Simulation summary

* Li₅PS (P4/mmm): RPA@r2SCAN formation energy per atom -1.10 eV/atom
* SrCa2Pt9 (R-3m): MACE-MPA-0 (machine-learned potential) formation energy per atom -0.75 eV/atom
* CsCl-type LaAs: MS0 formation energy per atom -1.28 eV/atom [experimental value: LaAs (NaCl structure, Fm-3m): formation enthalpy = -73 kcal/mol, or -1.58 eV/atom]
* CuIn₂SbSe₂ (I4̄m2): LDA formation energy per atom -0.25 eV/atom
* BaZn₂ intermetallic (Imma): PBEsol formation energy per atom -0.18 eV/atom
* lead cadmium sulfide Pb₂CdS₃ (I4/mmm): r2SCAN formation energy per atom -0.69 eV/atom
* Hf3Mn2Pd (P4/mmm): PBEsol formation energy per atom -0.37 eV/atom
* TaMoCN (P3m1), ordered P3m1 structure with 19% unlike-atom pairs: PBEsol formation energy per atom -0.60 eV/atom
* ordered ZrSe₀.₇₅S₀.₂₅ (C2): revTPSS (remark: doubtful: it includes the strain energy of another functional's geometry) formation energy per atom -1.54 eV/atom
* Cu₂AlGaSSe₃ (P1): rSCAN (remark: doubtful: it includes the strain energy of another functional's geometry) formation energy per atom -0.71 eV/atom
* calcium gold aluminum germanide CaAuAl₄Ge₂ (R3̄m): AM05 (remark: doubtful: it includes the strain energy of another functional's geometry) formation energy per atom -0.39 eV/atom
* Hf₂SSeTe₂ (Pmm2): BEEF-vdW formation energy per atom -0.94 eV/atom